Compound  Symmetry  System  Functional  Remark  Result  experiment
NbW2MoSe8  Pmm2, #25  +3% uniaxial strain along [001]  LDA  -  calculated energy gap 0.00 eV  -
Ag5CuSn2  Pm, #6  +2% biaxial strain in the (001) plane  PET-OMat-S (machine-learned potential)  -  atomic volume 18.9 Å3/atom  -
AlInN2  P4/mmm, #123  -  PBE  -  calculated energy gap 1.08 eV  Al0.5In0.5N (alloy, wurtzite, P63mc): optical gap 2.56 eV (film, sputtered on sapphire, degenerate n-type 10^20-10^21 cm-3, Burstein-Moss shifted)
Na2Ni2O3  P21/c, #14  -  PBE+U  -  net magnetization 0.00 μ_B/atom  -
Sn3STe2  P3m1, #156  P3m1 order with 17% unlike pairs  r²SCAN  doubtful: it includes the strain energy of another functional's geometry  total energy with respect to the P-3m1 configuration with 33% unlike-atom pairs 0.398 meV atom⁻¹  -
Al3Fe  Pm-3m  -1.2% biaxial strain in the (110) plane  PET-OMAD-S (machine-learned potential)  -  energy difference ΔE with respect to the unstrained lattice 3.069 meV atom⁻¹; average of the two in-plane principal stresses (tension taken as positive) -3.090 GPa  -
In3Ga2AlP6  Cm, #8  -  PBEsol  -  hole eff. mass (directional harmonic avg.) 0.236 m_e  -
Ta4CoNi3Si4  Pm, #6  -  PBE  -  average Ta-site bond length (11 nearest neighbors) 2.755 Å  -
CoNiGe2  Pmn21  -1% biaxial strain in the (001) plane  PET-OMAD-S (machine-learned potential)  -  energy difference ΔE with respect to the unstrained lattice 1.589 meV atom⁻¹; average of the two in-plane principal stresses (tension taken as positive) -2.127 GPa  -
ScVSi2  Pmma, #51  at 2.5 GPa  PBE  -  density of states within about 0.2 eV of the Fermi energy 0.879 states/eV per atom  -
GaAl3N4  Pm  +3.6% uniaxial strain along [100], other dimensions held  PET-OMAD-S (machine-learned potential)  -  energy difference ΔE with respect to the unstrained lattice 14.89 meV atom⁻¹; σ_uniaxial (tensile > 0) 12.19 GPa  -
TiCO4  P63mc  -  MACE-MPA-0+D3(BJ) (machine-learned potential)  -  atomic volume 16.3 Å3/atom  -
Zn2SSe  P-4m2  +3% biaxial strain in the (100) plane  WC  -  calculated Eg (direct) 1.140 eV  -
ZnSnO3  R3c, #161  -  PBEsol  doubtful: it includes the strain energy of another functional's geometry  E_f -1.57 eV atom⁻¹  -
Ga2Se3  P6122  -  PBEsol  -  hole eff. mass (directional harmonic avg.) 0.541 m_e  -
sphalerite ZnSe  -  -3% biaxial strain in the (001) plane  PBE  -  ρ 5.221 g/cc; mean nearest-neighbour (NN) spacing 2.464 Å; shortest Se–neighbor distance in the first coordination shell 2.464 Å; distance from selenium to the furthest atom in its first coordination sphere 2.464 Å; ε⊥ (normal to the (001) plane) 3.381 %  unstrained ZnSe (F-43m): density 5.27 g/cm³ (300 K)
Mo2ZrN3  P63/mmc, #194  -  PBE  -  calculated energy gap 0.00 eV  -
LiPt7  Fm-3m, #225  -  LAK  -  calculated energy gap 0.00 eV  -
rock-salt LiCl  Fm-3m, #225  -  PBE  -  ρ 2.068 g/cc; mean nearest-neighbour (NN) spacing 2.572 Å; lattice constant a 5.145 Å; average Cl-site bond length (6 nearest neighbors) 2.572 Å  density 2.068 g/cm³ (single crystal, 295 K), a = 5.14 Å (rock-salt, 323 K, salt in PDMS foam, dry N2, partly dehydrated, in situ XRD)
InGa3As3Sb  Cm, #8  +3% uniaxial strain along [001]  CHGNet 0.3.0 (machine-learned potential)  -  atomic volume 26.7 Å3/atom  -
Mg4Zn3O7  R3m, #160  +0.5% biaxial strain in the (0001) plane  rigid-ion Morse (force field)  -  energy difference ΔE with respect to the unstrained lattice 0.527 meV atom⁻¹; average of the two in-plane principal stresses (tension taken as positive) 1.791 GPa  -
Fe3AuZn2  P-3m1, #164  -  PBEsol  -  net magnetization 1.20 μ_B/atom  -
GaAl5As6  Pmm2  +2% uniaxial strain along [010]  PBEsol  -  electron effective mass 0.32 m_e  -
Fe2PdNi  P3m1, #156  -  PBEsol  -  density of states within about 0.2 eV of the Fermi energy 0.973 states/eV per atom; average band velocity magnitude at EF 2.943 10⁵ m/s; spin polarization P close to the Fermi level -61.87 %; largest single-site spin moment (m_max) 2.684 Bohr magnetons  -